Computed values

Calculations on manganese at a substitutional site in W (tungsten) in Im3̄m, No. 229 (site fraction 1/32) with GGA-PBEsol yield a density of states within about 0.4 eV of the Fermi energy of 0.516 states/eV per atom, a spin polarisation in the vicinity of the Fermi level of 10.12 %, a M_tot per cell of 1.978 Bohr magnetons and a max. atomic spin moment m_s of 1.896 Bohr magnetons.

Calculations on V₃WC₄ in Pm3̄m, No. 221 with RPBE yield a density of states within about 0.4 eV of the Fermi energy of 0.547 states/eV per atom.

With GGA-PBEsol, we obtain for Cu substituting for Fe in YFe2Si2 in I4/mmm (1 in 10) a density of states within about 0.4 eV of the Fermi energy of 0.766 states/eV per atom.

With GGA-PBEsol, we obtain for a neutral Ir vacancy (4-fold site) in ThIr2Si2 in P4/nmm (30-atom cell) a density of states within about 0.4 eV of the Fermi energy of 0.544 states/eV per atom.

With LDA, we obtain for platinum at the nickel position (next to 2 Co, 9 Fe and 3 Ni) in CoNi₂Fe₃ in P3m1, No. 156 (Pt doping level: 25%) a density of states within about 0.4 eV of the Fermi energy of 0.955 states/eV per atom, a spin polarisation in the vicinity of the Fermi level of -41.07 %, a M_tot per cell of 21.07 Bohr magnetons and a max. atomic spin moment m_s of 2.619 Bohr magnetons.

Calculations on a two-dimensional structure of WTe₂ (tungsten ditelluride) with GGA-PBEsol yield a density of states within about 0.4 eV of the Fermi energy of 0.223 states/eV per atom.

With GGA-PBE, we obtain for O substituting for N (site 4 of 5) in Ta4NbN5 in Amm2 (20% O) a density of states within about 0.4 eV of the Fermi energy of 0.263 states/eV per atom.

Calculations on a neutral nitrogen interstitial defect in WMo in Cmme, No. 67 (biaxially strained by -1.6% in the (001) plane ({110} in cubic notation), cell of 36 atoms) with GGA-PBEsol yield a density of states within about 0.4 eV of the Fermi energy of 0.562 states/eV per atom.

Calculations on silicon at a substitutional site in fcc silver (site fraction 1/27) with WC (remark: doubtful) yield a density of states within about 0.4 eV of the Fermi energy of 0.266 states/eV per atom.

With GGA-PBE, we obtain for AgSb₃ in Pm3̄m, No. 221 a density of states within about 0.4 eV of the Fermi energy of 0.627 states/eV per atom.

With LAK, we obtain for RbCd₂Hg₂As₃ in P4̄m2, No. 115 a density of states within about 0.4 eV of the Fermi energy of 0.287 states/eV per atom.

Calculations on ZrTaIr₂Si₂ in Pmn2₁, No. 31 with GGA-PBE yield a density of states within about 0.4 eV of the Fermi energy of 0.484 states/eV per atom.

With LDA, we obtain for NbSi₅C₃Ge₃ in P3m1, No. 156 a density of states within about 0.4 eV of the Fermi energy of 0.292 states/eV per atom.

Calculations on a neutral lithium-site vacancy in LiAu₂ in P3̄m1, No. 164 (biaxially strained by +1.2% in the (0001) plane ({111} in cubic notation), cell of 27 atoms) with GGA-PBEsol (remark: doubtful) yield a density of states within about 0.4 eV of the Fermi energy of 0.224 states/eV per atom.

With r2SCAN+SOC, we obtain for a neutral Ti-on-Hf antisite in HfZrTiN3 in P3m1 (24-atom cell) a density of states within about 0.4 eV of the Fermi energy of 0.362 states/eV per atom.

Calculations on Ru₅Pt₃ in P6̄m2, No. 187 with GGA-PBEsol yield a density of states within about 0.4 eV of the Fermi energy of 1.034 states/eV per atom.

Calculations on Cs substituting for Sr in SrAu5 in P6/mmm (25% Cs) with r²SCAN yield a density of states within about 0.4 eV of the Fermi energy of 0.334 states/eV per atom.

Calculations on fluorine at the oxygen position in Hf₃O in R3̄c, No. 167 (site fraction 1/8) with r²SCAN yield a density of states within about 0.4 eV of the Fermi energy of 0.419 states/eV per atom.

With GGA-PBEsol, we obtain for rhombohedral antimony in R3̄m, No. 166 (with -1% equibiaxial strain applied parallel to (0001)) (remark: doubtful) a density of states within about 0.4 eV of the Fermi energy of 0.219 states/eV per atom.

With GGA-PBE, we obtain for a neutral hydrogen interstitial defect in hcp copper (simulation box of 36 atoms) a density of states within about 0.4 eV of the Fermi energy of 0.310 states/eV per atom.

Calculations on A15 trichromium silicide with SCAN yield a density of states within about 0.4 eV of the Fermi energy of 0.642 states/eV per atom.

Calculations on CsFe2As2 in I4/mmm with GGA-PBEsol yield a density of states within about 0.4 eV of the Fermi energy of 0.797 states/eV per atom, a spin polarisation in the vicinity of the Fermi level of -58.16 % and a max. atomic spin moment m_s of 0.871 Bohr magnetons.

With LDA, we obtain for tantalum at the niobium position in NbMo₂ in P3̄m1, No. 164 (Ta doping level: 25%) a density of states within about 0.4 eV of the Fermi energy of 0.582 states/eV per atom.

With GGA-PBEsol, we obtain for Al substituting for Ge in SnGeCSi5 in P1 (1 in 4) a density of states within about 0.4 eV of the Fermi energy of 0.159 states/eV per atom.